{"compound": "WGe2", "system": "(101) film, about 12 Å thick, with Si for the outermost Ge", "method": "DFT (PBEsol)", "mean nearest-neighbour distance [Å]": 2.628, "thickness between the outermost atoms [Å]": 10.96, "distance from a substituted site to the nearest host atom in the film [Å]": 2.592}